Relaxed structures from a DFT study of Cu on Al's site at the As core of the 30° Shockley partial in AlAs (F-43m)

They can include metastable forms and reference structures, such as a clean host or a free molecule. Learned potentials proposed many of the starting structures, and made any amorphous part.

The defect in the dipole's cell (Al287As288Cu, charge -1, net moment 1 μB), relaxed in r2SCAN:
576
Lattice="21.4726 -19.6914 0.9582 20.3661 19.6914 -0.876 0 0 16.0645" pbc="T T T"
As 12.511 9.42 -0.377
Al 14.849 10.231 -0.254
Al 28.741 10.266 -0.319
As 17.216 6.145 -0.205
As 24.18 6.123 -0.176
Al 26.491 6.941 -0.233
Al 19.542 6.953 -0.173
As 19.512 9.41 -0.186
As 26.45 9.386 -0.233
Al 21.834 10.223 -0.18
As 14.877 12.695 -0.228
Al 17.211 13.511 -0.152
Al 24.157 13.487 -0.172
Al 17.287 3.69 -0.139
Al 24.255 3.671 -0.12
As 21.836 12.681 -0.143
As 24.184 15.95 -0.094
As 17.279 15.971 -0.062
Al 15.244 0.421 0.039
Al 22.067 0.397 0.027
Al 19.614 16.804 -0.039
As 13.005 -0.451 0.129
Al 26.909 -2.861 0.222
Al 13.005 -2.92 0.29
As 29.342 -6.952 0.383
Cu 10.742 -6.345 0.427
As 31.694 -3.596 0.37
Al 31.671 -6.08 0.474
As 10.847 -3.991 0.526
As 8.463 -7.024 0.624
Al 6.129 -2.924 0.721
Al 34.049 -2.815 0.826
As 6.159 -0.444 0.857
Al 3.923 0.435 0.961
As 41.282 -0.423 1.067
Al 38.983 0.413 1.129
As 34.213 -0.372 1.224
As 4.241 2.881 1.207
Al 6.603 3.676 1.274
As 6.656 6.14 1.373
Al 34.542 3.763 1.471
As 34.578 6.213 1.501
As 32.237 3.026 1.631
Al 9 6.934 1.554
Al 11.346 10.267 1.609
As 11.439 2.816 1.668
As 13.705 6.139 1.709
Al 29.953 7.026 1.653
As 29.923 9.465 1.666
As 9.607 -0.641 1.766
Al 13.762 3.678 1.784
Al 27.725 3.687 1.826
As 20.705 6.133 1.843
As 27.663 6.145 1.768
Al 23.024 6.947 1.832
Al 16.037 6.955 1.79
As 16.02 9.416 1.767
As 22.987 9.402 1.825
Al 18.35 10.23 1.821
Al 25.304 10.217 1.78
As 25.293 12.67 1.826
As 30.082 -0.427 1.917
As 18.458 2.864 1.891
As 25.421 2.858 1.893
Al 20.776 3.677 1.903
As 18.364 12.69 1.858
Al 20.69 13.507 1.875
Al 23.071 16.796 1.938
As 23.257 -0.422 2.038
Al 25.563 0.403 2.003
As 20.746 15.969 1.962
As 16.31 -0.409 2.103
Al 11.787 0.396 2.055
Al 18.61 0.411 2.054
As 18.76 -16.815 2.205
Al 21.076 -15.986 2.168
As 21.142 -13.526 2.244
Al 21.132 -6.149 2.247
As 21.081 -3.692 2.18
Al 16.443 -2.868 2.213
Al 23.397 -2.876 2.182
Al 16.52 -12.679 2.301
Al 23.465 -12.709 2.254
As 16.521 -10.225 2.322
As 23.49 -10.247 2.28
Al 18.834 -9.418 2.281
Al 25.817 -9.433 2.325
As 18.816 -6.961 2.261
As 25.812 -6.971 2.295
Al 14.131 -6.148 2.337
As 14.153 -3.689 2.314
As 28.1 -3.689 2.271
Al 30.422 -2.827 2.306
Al 32.214 0.674 2.3
Al 11.852 -9.363 2.427
Al 28.14 -6.147 2.366
Al 9.6 -3.057 2.39
As 30.495 -10.278 2.468
As 11.815 -6.905 2.471
As 32.84 -6.944 2.513
Al 7.253 -6.243 2.581
Al 35.184 -6.156 2.728
As 7.276 -3.779 2.676
Al 7.515 0.398 2.739
As 35.243 -3.695 2.815
Al 37.597 -2.883 2.911
As 2.848 -0.427 2.977
Al 0.557 0.417 3.034
As 37.82 -0.427 3.114
Al 35.518 0.38 3.212
As 7.822 2.816 3.269
As 35.664 2.863 3.437
Al 33.421 7.027 3.522
Al 10.188 3.59 3.608
As 10.181 6.076 3.592
As 12.512 9.418 3.641
Al 31.144 3.833 3.672
As 31.099 6.265 3.657
Al 12.51 6.941 3.694
Al 28.78 10.257 3.694
As 14.943 2.858 3.833
As 28.889 2.862 3.823
As 17.21 6.134 3.813
As 24.192 6.136 3.838
Al 19.537 6.949 3.845
Al 26.504 6.962 3.78
As 19.512 9.408 3.831
As 26.47 9.417 3.78
Al 14.847 10.236 3.764
Al 21.835 10.225 3.836
As 14.868 12.702 3.791
Al 24.163 13.504 3.842
As 21.949 2.858 3.919
Al 17.275 3.675 3.882
Al 24.257 3.679 3.893
As 21.842 12.687 3.875
Al 17.203 13.513 3.868
As 24.226 15.971 3.919
As 26.691 -0.421 4.045
Al 22.095 0.403 4.035
Al 28.995 0.385 3.963
As 17.261 15.973 3.963
Al 19.595 16.803 3.981
As 19.797 -0.419 4.055
Al 15.083 0.408 4.077
As 22.225 -16.812 4.17
Al 17.6 -15.989 4.226
Al 24.556 -15.986 4.18
As 17.613 -3.694 4.216
As 24.577 -3.697 4.213
Al 19.916 -2.875 4.181
Al 26.899 -2.868 4.246
As 12.748 -0.427 4.195
As 17.665 -13.524 4.293
As 24.628 -13.525 4.265
Al 19.98 -12.704 4.259
Al 26.961 -12.712 4.329
As 19.997 -10.243 4.285
As 26.996 -10.245 4.345
Al 15.359 -9.416 4.339
Al 22.318 -9.427 4.284
As 15.34 -6.965 4.324
As 22.305 -6.968 4.263
Al 17.65 -6.152 4.27
Al 24.629 -6.155 4.289
Al 12.957 -2.885 4.304
As 13.044 -10.216 4.405
As 29.346 -6.947 4.398
As 31.709 -3.587 4.381
Al 29.33 -9.424 4.451
Al 10.685 -6.14 4.494
Al 31.676 -6.075 4.487
As 10.644 -3.647 4.526
As 8.386 -6.986 4.615
Al 6.191 -2.914 4.718
Al 34.088 -2.846 4.829
As 6.443 -0.441 4.821
Al 4.104 0.406 4.946
Al 32.285 0.673 4.887
As 41.217 -0.423 5.096
Al 38.921 0.415 5.165
As 4.269 2.866 5.215
As 34.425 -0.438 5.257
Al 6.617 3.672 5.272
As 6.663 6.138 5.378
Al 34.565 3.767 5.467
As 34.586 6.218 5.513
Al 9.004 6.936 5.564
Al 11.345 10.27 5.624
As 11.395 2.788 5.709
As 32.28 3.004 5.651
As 13.693 6.121 5.729
Al 29.949 7.024 5.684
As 29.933 9.464 5.693
Al 13.738 3.654 5.811
Al 27.716 3.69 5.815
As 27.658 6.149 5.782
Al 16.029 6.946 5.806
Al 23.027 6.946 5.846
As 16.016 9.408 5.781
As 22.99 9.403 5.84
Al 18.347 10.225 5.836
Al 25.308 10.214 5.799
As 25.29 12.668 5.842
As 18.463 2.861 5.905
As 25.413 2.86 5.906
Al 20.78 3.676 5.918
As 20.708 6.133 5.858
As 18.365 12.686 5.871
Al 20.69 13.508 5.889
Al 23.073 16.805 5.94
As 30.28 -0.361 5.96
Al 18.622 0.407 6.037
Al 25.53 0.403 6.034
As 20.75 15.97 5.968
As 16.326 -0.422 6.055
As 23.233 -0.425 6.066
As 18.745 -16.813 6.221
Al 21.064 -15.985 6.185
As 21.08 -3.694 6.204
Al 16.438 -2.88 6.21
Al 23.394 -2.878 6.203
As 21.138 -13.524 6.26
Al 16.528 -12.68 6.315
Al 23.46 -12.701 6.27
As 16.524 -10.226 6.34
As 23.491 -10.24 6.296
Al 18.838 -9.418 6.298
Al 25.82 -9.425 6.342
As 18.818 -6.962 6.282
As 25.821 -6.962 6.311
Al 14.181 -6.173 6.341
Al 21.134 -6.151 6.266
As 14.142 -3.714 6.289
As 28.125 -3.667 6.283
Al 30.453 -2.791 6.318
Al 11.656 0.386 6.277
Al 11.89 -9.447 6.437
As 11.879 -7.005 6.445
Al 28.151 -6.132 6.381
As 30.496 -10.277 6.482
As 32.837 -6.942 6.53
Al 7.235 -6.222 6.645
Al 9.538 -3.012 6.648
As 7.232 -3.773 6.733
Al 35.18 -6.153 6.755
As 35.23 -3.692 6.858
Al 37.583 -2.875 6.94
As 2.875 -0.417 6.923
Al 0.577 0.418 7.003
Al 7.37 0.434 6.965
As 37.77 -0.416 7.174
As 9.541 -0.606 7.27
Al 35.469 0.441 7.301
As 7.78 2.858 7.306
As 35.662 2.901 7.465
Al 33.425 7.008 7.546
Al 10.165 3.608 7.639
As 10.172 6.089 7.611
Al 31.122 3.765 7.664
As 31.111 6.214 7.665
Al 12.506 6.945 7.711
As 12.511 9.421 7.656
Al 28.772 10.237 7.72
As 14.965 2.858 7.845
As 28.855 2.885 7.829
As 17.216 6.142 7.827
Al 26.5 6.948 7.801
As 19.512 9.41 7.847
As 26.465 9.403 7.799
Al 14.849 10.232 7.779
As 14.876 12.696 7.805
Al 29.03 0.437 7.912
As 21.946 2.855 7.938
Al 17.285 3.686 7.894
Al 24.258 3.676 7.912
As 24.186 6.132 7.856
Al 19.541 6.952 7.86
Al 21.835 10.223 7.852
As 21.834 12.682 7.891
Al 17.21 13.512 7.882
Al 24.152 13.495 7.863
As 24.174 15.955 7.94
As 26.729 -0.412 8.032
As 17.279 15.972 7.971
Al 19.615 16.806 7.995
As 19.76 -0.417 8.079
Al 15.237 0.413 8.072
Al 22.068 0.399 8.06
As 22.229 -16.811 8.177
Al 24.562 -15.987 8.184
As 17.592 -3.69 8.233
As 24.587 -3.692 8.227
Al 19.901 -2.873 8.197
As 12.993 -0.463 8.163
Al 17.606 -15.983 8.25
As 17.667 -13.521 8.312
As 24.629 -13.526 8.272
Al 19.982 -12.702 8.277
Al 26.965 -12.72 8.34
As 20.002 -10.242 8.302
Al 22.321 -9.426 8.302
As 22.313 -6.967 8.279
Al 17.65 -6.15 8.291
Al 24.635 -6.151 8.304
Al 13.016 -2.931 8.319
Al 26.91 -2.861 8.255
As 26.996 -10.252 8.36
As 13.048 -10.232 8.444
Al 15.361 -9.423 8.361
As 15.34 -6.966 8.352
As 29.342 -6.951 8.415
As 31.694 -3.596 8.402
Al 29.329 -9.428 8.466
Al 10.743 -6.311 8.494
Al 31.671 -6.08 8.506
As 10.778 -3.897 8.516
As 8.398 -7.013 8.632
Al 6.109 -2.907 8.754
Al 34.05 -2.815 8.859
As 6.154 -0.431 8.892
Al 3.916 0.439 8.995
As 41.283 -0.421 9.099
Al 38.982 0.413 9.162
As 4.237 2.885 9.24
As 34.215 -0.371 9.256
Al 6.597 3.683 9.308
As 6.654 6.145 9.407
Al 34.545 3.754 9.504
As 34.583 6.202 9.538
Al 8.999 6.935 9.588
Al 11.345 10.268 9.642
As 11.439 2.817 9.7
As 32.237 3.023 9.664
As 13.705 6.139 9.741
Al 29.956 7.013 9.688
As 29.939 9.455 9.708
As 9.6 -0.621 9.802
Al 13.762 3.678 9.817
As 27.663 6.144 9.802
Al 16.037 6.955 9.822
As 16.02 9.416 9.799
Al 25.31 10.217 9.819
As 30.082 -0.428 9.95
As 18.457 2.861 9.924
As 25.421 2.858 9.925
Al 20.776 3.676 9.935
Al 27.725 3.685 9.859
As 20.706 6.133 9.875
Al 23.025 6.948 9.865
As 22.992 9.405 9.856
Al 18.349 10.23 9.853
As 18.365 12.691 9.891
As 25.301 12.673 9.853
Al 20.691 13.508 9.91
Al 25.563 0.403 10.035
As 20.747 15.97 9.997
Al 23.071 16.799 9.979
As 16.305 -0.417 10.135
As 23.257 -0.422 10.069
Al 11.788 0.399 10.094
Al 18.607 0.407 10.086
As 18.759 -16.814 10.238
Al 21.074 -15.986 10.201
As 21.082 -3.692 10.212
Al 16.436 -2.876 10.244
Al 23.398 -2.876 10.215
As 21.141 -13.525 10.277
Al 16.524 -12.685 10.335
Al 23.464 -12.709 10.287
As 23.489 -10.247 10.313
Al 18.84 -9.42 10.313
As 18.827 -6.963 10.294
As 25.811 -6.972 10.328
Al 21.14 -6.15 10.279
As 14.141 -3.71 10.344
As 28.1 -3.689 10.303
Al 30.423 -2.828 10.338
Al 32.214 0.672 10.334
As 16.529 -10.232 10.358
Al 25.816 -9.433 10.358
Al 14.182 -6.173 10.377
Al 28.139 -6.147 10.399
As 30.495 -10.277 10.501
Al 11.898 -9.452 10.488
As 11.884 -7.008 10.507
As 32.839 -6.944 10.546
Al 9.573 -3.026 10.453
Al 7.249 -6.215 10.663
As 7.259 -3.761 10.711
Al 35.184 -6.155 10.761
As 35.243 -3.694 10.848
Al 7.505 0.405 10.781
Al 37.598 -2.882 10.944
As 2.847 -0.426 11.014
As 37.82 -0.427 11.147
Al 0.556 0.418 11.069
Al 35.519 0.38 11.247
As 7.819 2.82 11.302
As 35.664 2.862 11.475
Al 10.189 3.588 11.643
As 10.181 6.074 11.624
Al 33.43 7.007 11.567
Al 31.144 3.83 11.706
As 31.101 6.26 11.694
Al 12.509 6.941 11.727
As 12.511 9.418 11.673
Al 28.783 10.25 11.737
As 17.21 6.133 11.844
Al 26.504 6.961 11.815
As 26.471 9.415 11.815
Al 14.846 10.236 11.796
As 14.868 12.702 11.823
As 14.942 2.855 11.864
As 28.889 2.86 11.855
Al 17.274 3.674 11.914
Al 24.257 3.678 11.926
As 24.191 6.135 11.87
Al 19.537 6.949 11.877
As 19.513 9.408 11.862
Al 21.836 10.226 11.868
As 21.849 12.687 11.905
Al 17.203 13.513 11.901
Al 24.173 13.502 11.883
Al 28.994 0.384 11.995
As 21.949 2.857 11.951
As 17.261 15.973 11.995
As 24.233 15.969 11.956
Al 19.595 16.803 12.015
As 19.797 -0.419 12.086
As 26.69 -0.422 12.077
Al 15.081 0.405 12.111
Al 22.095 0.402 12.066
As 22.223 -16.811 12.203
Al 24.555 -15.986 12.215
As 17.61 -3.695 12.247
As 24.577 -3.698 12.245
Al 19.913 -2.875 12.212
As 12.748 -0.435 12.227
Al 17.599 -15.989 12.261
As 17.664 -13.524 12.33
As 24.627 -13.525 12.299
Al 19.979 -12.704 12.293
As 19.997 -10.242 12.321
Al 22.317 -9.427 12.318
As 22.305 -6.968 12.299
Al 17.661 -6.154 12.304
Al 24.629 -6.155 12.323
Al 12.958 -2.895 12.345
Al 26.898 -2.868 12.278
Al 26.961 -12.712 12.365
As 26.995 -10.245 12.379
Al 15.365 -9.421 12.377
As 15.361 -6.969 12.367
As 29.345 -6.947 12.431
As 31.708 -3.587 12.414
As 13.063 -10.248 12.471
Al 29.33 -9.424 12.484
Al 10.719 -6.183 12.525
Al 31.675 -6.075 12.52
As 10.654 -3.681 12.547
As 8.403 -6.995 12.653
Al 6.201 -2.92 12.779
Al 34.087 -2.846 12.862
As 6.444 -0.446 12.861
Al 32.285 0.673 12.922
Al 4.105 0.404 12.984
As 41.216 -0.423 13.129
Al 38.921 0.416 13.198
As 4.27 2.865 13.248
As 34.425 -0.439 13.291
Al 6.619 3.666 13.31
As 6.665 6.134 13.413
Al 34.565 3.767 13.508
As 34.587 6.214 13.562
Al 9.004 6.934 13.597
As 11.394 2.78 13.741
As 32.28 3.003 13.686
Al 29.948 7.035 13.717
As 29.932 9.47 13.734
Al 11.345 10.269 13.656
Al 13.737 3.651 13.842
Al 27.716 3.69 13.847
As 13.692 6.119 13.761
As 27.659 6.147 13.814
Al 16.028 6.945 13.837
As 16.016 9.408 13.812
Al 25.304 10.211 13.837
As 18.463 2.862 13.937
As 25.413 2.858 13.938
Al 20.78 3.676 13.95
As 20.707 6.132 13.89
Al 23.025 6.945 13.879
As 22.987 9.4 13.87
Al 18.347 10.225 13.867
As 18.367 12.686 13.902
As 25.303 12.663 13.874
Al 20.693 13.506 13.92
As 30.279 -0.361 13.993
As 20.753 15.968 14
Al 23.077 16.801 13.977
As 16.329 -0.42 14.086
As 23.233 -0.425 14.098
Al 18.623 0.408 14.069
Al 25.53 0.402 14.066
Al 21.064 -15.984 14.219
As 21.078 -3.693 14.235
Al 16.433 -2.88 14.242
Al 23.392 -2.879 14.234
As 18.745 -16.813 14.256
As 21.137 -13.523 14.294
Al 23.46 -12.701 14.305
As 23.49 -10.24 14.33
Al 18.835 -9.416 14.334
As 18.816 -6.96 14.322
As 25.82 -6.962 14.345
Al 21.131 -6.151 14.302
As 14.145 -3.713 14.326
As 28.125 -3.667 14.316
Al 11.655 0.374 14.312
Al 16.525 -12.675 14.353
As 16.522 -10.222 14.384
Al 25.819 -9.425 14.376
Al 14.138 -6.181 14.36
Al 28.15 -6.132 14.414
Al 30.453 -2.791 14.35
As 30.496 -10.279 14.514
Al 11.877 -9.386 14.463
As 11.857 -6.965 14.492
As 32.837 -6.943 14.563
Al 7.274 -6.264 14.729
Al 9.592 -3.098 14.725
Al 35.18 -6.154 14.787
As 7.26 -3.804 14.774
As 35.229 -3.693 14.89
Al 37.582 -2.875 14.972
As 2.875 -0.42 14.957
Al 0.578 0.417 15.036
Al 7.39 0.409 15.002
As 37.769 -0.416 15.207
As 9.556 -0.659 15.298
Al 35.469 0.441 15.335
As 7.788 2.84 15.339
As 35.663 2.899 15.502
As 10.173 6.086 15.642
Al 33.415 7.039 15.581
Al 10.168 3.604 15.671
Al 31.121 3.772 15.696
As 31.108 6.22 15.697
Al 12.506 6.943 15.743
Al 29.03 0.438 15.945
As 14.969 2.865 15.877
As 28.855 2.887 15.861
As 21.944 2.852 15.971
As 19.759 -0.417 16.111
As 26.729 -0.411 16.064
As 22.231 -16.812 16.209
Al 24.564 -15.989 16.217
Al 19.898 -2.874 16.229
Al 17.606 -15.981 16.284
As 17.667 -13.519 16.347
As 24.63 -13.528 16.305
Al 19.981 -12.701 16.311
As 20.001 -10.241 16.336
Al 22.32 -9.425 16.335
As 22.31 -6.966 16.314
Al 24.633 -6.15 16.337
Al 17.628 -6.148 16.325
As 17.591 -3.688 16.264
As 24.586 -3.691 16.259
Al 26.966 -12.722 16.373
As 26.996 -10.253 16.393
Al 15.341 -9.403 16.396
As 15.314 -6.949 16.384
As 13.025 -10.199 16.476
Al 29.329 -9.429 16.499
